DFT results

A missing Cs atom (V(Cs)) in Cs₂I₄O₁₁ (P2₁/c) (4e site (0.12, 0.25, 0.06), in equilibrium with the decomposition products of the host) was studied in r2SCAN with HSE06 band edges, where its formation energy in the 0 charge state with the Fermi level at the valence band maximum equals 1.49 eV. Within BEEF-vdW, B2 ZrCo (Pm-3m) is found to have a spin magnetic moment μ_S on the zirconium atom of 0.09 μ_B and a spin magnetic moment μ_S on the cobalt atom of 1.17 μ_B. Within DFT-HSE06, substitutional O on the Br site (O(Br)) in ZnBr₂ (I4₁/acd) (crystallographic site 16d, x/a = 0, y/b = 0.25, z/c = 0.0) is found to have a (+/0) level relative to the valence band maximum of 0.68 eV and a (+/0) level's depth below the conduction band minimum of 3.84 eV. Sr(H₂PO₂)₂ (C2/c) (temp. 300 K) was studied in r2SCAN+rVV10, where its percentage contribution of four-phonon processes to the scattering of heat-carrying phonons equals 9 and its percentage of lattice thermal conductivity from wave-like tunnelling equals 7. 3C-AlN was studied in DFT-r2SCAN (remark: signs depend on the cell's orientation), where its 41 component of the linear electro-optic tensor r equals 0.78 pm/V. PbI2 on In2Se3-up was studied in r2SCAN+rVV10 with HSE06 band edges (remark: this method failed a lab check: barrier for holes), where its barrier height for holes going from In₂Se₃-up to PbI₂ equals -0.081 eV. Within r2SCAN+rVV10 and r2SCAN, HfTiS₄ (P2/m) is found to have a polaron mass for holes of 1.1 mₑ. Within r2SCAN+rVV10, MgHg2Te3 (Cc) is found to have a u_rms(Te) along a at 298 K of 0.150 Å, a Te rms displacement from equilibrium along b, ⟨u_b²⟩^(1/2), at 298 K of 0.148 Å and an rms vibrational amplitude of tellurium in the c direction at 298 K of 0.150 Å. Within DFT-r2SCAN, the Mössbauer signal from 197Au nuclei in Sr₂Au₂Ga (C2/c) is found to have an electric quadrupole splitting at the gold nucleus of 3.35 mm/s, a gold electric field gradient (V_zz) of 31.3 ×10²¹ V/m² and an Au quadrupolar asymmetry parameter η_Q of 0.23. Hf2CrFe3 (R-3m) was studied in r2SCAN + SOC, where its magnetocrystalline anisotropy constant equals 1.47 MJ/m³ and its E_MAE equals 0.20 meV per magnetic atom. Within r2SCAN + SOC, holes in Zn5Se4S (P3m1) is found to have a peak thermoelectric power factor per relaxation time at 300 K of 3.3 ×10¹⁰ W/(m K² s), a peak thermoelectric power factor per relaxation time at 600 K of 13 ×10¹⁰ W/(m K² s) and a peak thermoelectric power factor per relaxation time at 900 K of 27 ×10¹⁰ W/(m K² s). SrAu₂F₈ (I422) was studied in DFT-r2SCAN, where its gold electric field gradient (V_zz) equals -22.7 ×10²¹ V/m² and its Au quadrupolar asymmetry parameter η_Q equals 0.03. P6₃/mmc AuSn (0001) grown on F-43m InAs (111)A was studied in r2SCAN+rVV10 (remark: this method failed a lab check: work of separation), where its interfacial work of separation equals 1.09 J/m^2. I41md TaAs(001) on I4/m Nb5Te4(110) was studied in r2SCAN+rVV10 (remark: the work of separation and contact potential missed their lab checks), where its interfacial work of separation equals 0.59 J/m^2, its minimum interfacial distance equals 2.88 Å and its Φ(TaAs) − Φ(Nb₅Te₄) equals 0.27 eV. Mobile holes (h⁺) in La₂CuAlS₅ (Cmc2₁) was studied in r2SCAN + SOC, where its (PF/τ)_max (300 K, abs(S) ≥ 100 μV/K) equals 5.0 ×10¹⁰ W/(m K² s). Cs₂MgMnCl₆ (Fm-3m) was studied in r2SCAN + SOC, where its orbital magnetic moment of manganese with spins along c equals 0.005 μ_B and its Mn orbital magnetic moment (spin quantization axis along a) equals 0.005 μ_B. Within r2SCAN+rVV10, ML ZrS₂ contacted by Au (110) is found to have a vacuum level shift on adding the 2D layer of 0.232 eV. CaMnRuO6 (P312) was studied in r2SCAN+U, where its Ca RMS displacement per axis at 0 K equals 0.051 Å, its Mn RMS displacement per axis at 0 K equals 0.040 Å, its Ru RMS displacement per axis at 0 K equals 0.034 Å and its O RMS displacement per axis at 0 K equals 0.057 Å. Within DFT-r2SCAN, Ba₃Sr₂Au (Immm) is found to have a volume of 55.7 Å3/atom. Within DFT-r2SCAN, CaPt2Si (Pnma) is found to have a Si quadrupolar asymmetry parameter η_Q of 0.21. The Mössbauer signal from 197Au nuclei in La₄Au₂O₉ (Pbcn) was studied in DFT-r2SCAN, where its electric quadrupole splitting at the gold nucleus equals 1.29 mm/s, its gold electric field gradient (V_zz) equals 12.0 ×10²¹ V/m² and its Au quadrupolar asymmetry parameter η_Q equals 0.27. Substitutional Mo on the vanadium site (Mo(V)) in LaV₂O₆(IO₃) (Pbcm) (4d position, fractional coordinates 0.18, 0.77, 0.25, host decomposition products as atomic reservoirs) was studied in r2SCAN with HSE06 band edges (remark: further charges may be stable), where its formation energy ΔE_f with the Fermi level at the center of the bandgap equals 0.32 eV. Y₄Rh₃Au (P4/mmm) was studied in DFT-r2SCAN, where its modulus of rigidity (G) equals 26.1 GPa, its Young's modulus E equals 72.6 GPa and its universal elastic anisotropy (A_U) equals 0.89. IrSe2F (R3m) was studied in r2SCAN+rVV10, where its iridium electric field gradient (V_zz) equals 18.1 ×10²¹ V/m², its Ir quadrupolar asymmetry parameter η_Q equals 0.00, its magnitude of C_Q(Ir) equals 358 MHz and its highest pure quadrupole resonance frequency of iridium equals 179 MHz. Within r2SCAN+rVV10, Rb4UPu3S8 (R-3m) is found to have an avg. Bader vol. (Rb) of 27.8 Å3, an avg. Bader vol. (U) of 21.3 Å3, an avg. Bader vol. (Pu) of 21.1 Å3 and an avg. Bader vol. (S) of 32.3 Å3. AuIn₂Se₄ (I-4) was studied in r2SCAN+rVV10, where its gold electric field gradient (V_zz) equals -1.53 ×10²¹ V/m², its Au quadrupolar asymmetry parameter η_Q equals 0.00, its magnitude of C_Q(Au) equals 20.2 MHz and its highest pure quadrupole resonance frequency of gold equals 10.1 MHz. Within DFT-r2SCAN, SrInAsO (P6₃mc) is found to have a polaron mass for holes of 0.69 mₑ. Within DD-RSH-CAM, substitutional Ga on the Si site (Ga(Si)) in beta-SiB₃ (Wyck. 8h, x/a = 0, y/b = 0.15, z/c = 0.0) is found to have a (+/0) level relative to the valence band maximum of 0.30 eV, a (+/0) level's depth below the conduction band minimum of 1.84 eV, a (0/-) level relative to the valence band maximum of 0.96 eV and a (0/-) level's depth below the conduction band minimum of 1.18 eV. Substitutional Hf on the Y site (Hf(Y)) in hexagonal Y₂O₃ (P-3m1) (Δμ at the growth limit of lowest defect ΔH_f) was studied in r2SCAN with HSE06 band edges, where its formation energy ΔE_f with the Fermi level at the center of the bandgap equals -0.62 eV. Within r2SCAN+rVV10 with HSE06 band edges, interstitial Cd in MgCdTe2 (I-42d) (in the growth that favours it most) (remark: further charges may be stable) is found to have a formation energy in the +2 charge state with the Fermi level at the valence band maximum of -1.21 eV. Within r2SCAN with HSE06 band edges, substitutional Ni on the Hf site (Ni(Hf)) in tetragonal SrHfO₃ (I4/mcm) (Δμ at the growth limit of lowest defect ΔH_f) (remark: further charges may be stable; The perfect crystal gains by a distortion that a defect or a carrier set off in another calculation, so it is probably unstable at 0 K, and these numbers are for the undistorted form) is found to have a formation energy in the -3 charge state with the Fermi level at the valence band maximum of 11.12 eV and a formation energy in the -4 charge state with the Fermi level at the valence band maximum of 16.86 eV. Cs₂Hg₂NiBr₈ (C2/m) was studied in r2SCAN+U+rVV10, where its volume equals 33.1 Å3/atom.